Computed values

1. Ga6Pt4Sr (P-6m2): DFT-r2SCAN enthalpy of formation -0.77 eV per atom
2. C24H28LiN8PrS4 (I-4): r2SCAN+rVV10 enthalpy of formation -0.18 eV per atom
3. CaFeGe2O6 (P2_1/c): r2SCAN+U enthalpy of formation -2.19 eV per atom
4. Ac2FeInO6 (C2/m): r2SCAN+U enthalpy of formation -2.83 eV per atom
5. In3Y2Zr (P4/mmm): DFT-r2SCAN enthalpy of formation -0.52 eV per atom
6. CoNi5Zn4 (P4/mmm): DFT-r2SCAN enthalpy of formation -0.18 eV per atom
7. Sc3Ga4 (I4/mmm): DFT-r2SCAN enthalpy of formation -0.61 eV per atom
8. Cl6In2PuTl (P2_1/c): r2SCAN+U enthalpy of formation -1.59 eV per atom
9. Ta3C2 (P-3m1): DFT-r2SCAN enthalpy of formation -0.61 eV per atom
10. Ir2PtV3 (Imma): DFT-r2SCAN enthalpy of formation -0.60 eV per atom
11. molybdenum(V) fluoride (C2/c): r2SCAN+U+rVV10 enthalpy of formation -2.56 eV per atom; vs experiment: MoF5 (monoclinic, C2/m): formation enthalpy = -2.3966 eV/atom (298 K)
12. BiGeLa2 (Cmcm): r2SCAN+rVV10 enthalpy of formation -1.03 eV per atom
13. F11Nb2Pb (Ibam): DFT-r2SCAN enthalpy of formation -3.15 eV per atom
14. Zr4W2Al3C3 (C2/c): DFT-r2SCAN enthalpy of formation -0.60 eV per atom
15. Ca2NPdRu (P4/mmm): DFT-r2SCAN enthalpy of formation -0.59 eV per atom
16. AlHfInSc (P4mm): DFT-r2SCAN enthalpy of formation -0.42 eV per atom
17. LaSc2 (P-3m1): DFT-r2SCAN enthalpy of formation 0.08 eV per atom
18. Hf2PdPt3 (P4mm): DFT-r2SCAN enthalpy of formation -1.05 eV per atom
19. C20H30N10P2PtS2 (P-1): r2SCAN+rVV10 enthalpy of formation -0.04 eV per atom
20. Sc3Re2Si4 (C2/c): DFT-r2SCAN enthalpy of formation -0.75 eV per atom
21. Ga5La2Pt4 (Fmmm): DFT-r2SCAN enthalpy of formation -0.94 eV per atom
22. Ni2Ti5ZnZr2 (P4/mbm): DFT-r2SCAN enthalpy of formation -0.20 eV per atom
23. EuRbS4Si (P2_12_12_1): r2SCAN+rVV10 enthalpy of formation -1.51 eV per atom
24. ClO8Se2Tb3 (Pnma): DFT-r2SCAN enthalpy of formation -2.60 eV per atom
25. CdFPSr (P4/nmm): DFT-r2SCAN enthalpy of formation -2.02 eV per atom
26. HfMg3Pt2 (Pmc2_1): DFT-r2SCAN enthalpy of formation -0.77 eV per atom
27. Ag2Ga (Cmc2_1): DFT-r2SCAN enthalpy of formation -0.01 eV per atom
28. Yb3Al5O12 (Ia-3d): DFT-r2SCAN enthalpy of formation -3.42 eV per atom
29. K3LuO9Si3 (Pmn2_1): DFT-r2SCAN enthalpy of formation -2.95 eV per atom
30. Ca2Cu3Ge5 (Ibam): DFT-r2SCAN enthalpy of formation -0.34 eV per atom
31. HfPt2Si (Cmcm): DFT-r2SCAN enthalpy of formation -1.09 eV per atom
32. Co3Ni2 (R-3m): DFT-r2SCAN enthalpy of formation 0.01 eV per atom